DFT results

PET-MAD-S 1.6 (machine-learned potential) predicts that Al6AsPS4 [C2/m] has a B0 of 87 GPa.

DFT-PBEsol gives Sr2Hf3S8 [C2/m] (at 2 GPa) (remark: without LO-TO splitting) an ω_max(Γ) of 364 1/cm.

DFT-HSE06 gives Mg2SeTe [I-42d] a calculated min. direct gap of 3.218 eV.

DD-r2SCANH predicts that Na2TaBiO6 [R3] (-0.8% biaxial strain in the (10-10) plane) has a calculated min. direct gap of 3.679 eV.